Calculated properties

amorphous SiO2 with one added W atom, charge 0 e, most stable site in each amorphous cell, cell-averaged by r2SCAN+rVV10 on r2SCAN geometries (remark: not checked against measurements; a learned potential made the glass) -> dissolution energy relative to bulk W 5.69 eV, solution energy referenced to the isolated W atom -2.67 eV
α-cristobalite SiO2(101) surface with 4.9 single silanol groups per nm², band of the umbrella of CH3 bonded to C (one mode per cell) at the reacting site before the step O-Hf(NEtMe)(OH)2* + H2O → O-Hf(OH)3* + HNEtMe (earlier: Hf(NEtMe)4 binds at O-H and loses NEtMe as HNEtMe, then H2O replaces the grafted group's NEtMe with OH, releasing HNEtMe (twice)), 1.6 nm² supercell by rev-vdW-DF2 (remark: not checked against measurements) -> IR intensity per cell with the field normal to the surface 0.0 km/mol
Ir(111), with a quarter layer of O in fcc hollows (2×2), Cl atom (bonded to Ge; 2.1 Å above the adsorbate-free surface's top heavy atom; one of 2 alike) of intact adsorbed GeCl4, coverage 0.98 per nm² by RPBE ΔSCF on r2SCAN+rVV10 geometries (remark: not checked against measurements; at best metastable, as a reacted form is lower) -> Cl 2p3/2 BE shift (after adding the work function of the surface without adsorbates, reference: Cl attached to Ge in GeCl4 vapor) -2.66 eV
interstitial O near the interface of amorphous Al2O3 on amorphous InGa3Zn2O8, 0.2 Å into the amorphous Al2O3 from interface 1, bonded to 1 Ga + 1 O at charge +1, bonded to 2 Ga + 1 Zn at charge -2, Fermi level at the VBM of amorphous InGa3Zn2O8, against O2 molecules by DFT-r2SCAN (remark: one site in one model; its depth differs with its charge; not checked against measurements) -> defect formation energy in charge state -1 2.01 eV, defect formation energy in charge state -2 3.04 eV
HfZrO4 (space group Pc, No. 7), strontium–nitrogen defect pair (SrHf–NO), polar orthorhombic phase, Hf and Zr in alternate (001) planes, charge +2, spin 1/2, on the O site with 2 Hf and 1 Zr at a mean 2.11 Å, about C1 symmetry, nucleus: Hf with 7 O at 2.01 to 2.35 Å and 1 N at 2.65 Å, 2.65 Å from the atom with the most spin by r2SCAN on HSE06 geometries (remark: the isotropic part lacks core polarization) -> isotropic hyperfine coupling constant of ¹⁷⁷Hf 2.76 MHz, ¹⁷⁷Hf anisotropic hyperfine parameter b (A∥ = a + 2b) 0.60 MHz
4H-SiC, oxygen–magnesium defect pair (OC–MgSi), 4H polytype, charge +1, spin 1/2, on the hexagonal site of C and the quasi-cubic site of Si, about C1 symmetry, nucleus: Si with 4 C at 1.85 to 1.89 Å, 1.85 Å from the atom with the most spin, the higher in isotropic coupling's size of 2 such by DFT-HSE06 (remark: the isotropic part lacks core polarization) -> weakest principal silicon-29 hyperfine coupling 27.2 MHz, middle principal silicon-29 HFC value by magnitude 28.9 MHz, ²⁹Si A-tensor eigenvalue of greatest magnitude 30.5 MHz
hydroxylated (0001) surface of wurtzite-type ZnO, bearing 5.6 bridging OH groups per square nanometre, reaction O-SnI3* + H2O → O-SnI2(OH)* + HI (co-reactant's ligand exchange; following O-H* + SnI4 → O-SnI3* + HI; the grafted Sn is bonded to two O of the surface; one surface proton has also moved), surface cell area 1.08 nm² by ωB97M-V//r2SCAN+rVV10 (remark: not checked against measurements; the polar slab has an unscreened field) -> ΔE_ads before reaction (negative if bound) -1.31 eV, reaction energy at the most stable site found, from separated reactants to separated products 0.96 eV
α-Al2O3, fluorine–carbon defect pair (FO–CO), charge -3, atom: Al with 1 F at 1.89 Å, 2 O at 1.89 to 1.96 Å and 1 C at 2.07 Å, part of the defect by DFT-r2SCAN (remark: leaves out electrons in basins with no nucleus) -> net Bader charge on Al in the ground state 2.22 e, change in Al Bader charge relative to the perfect crystal -0.29 e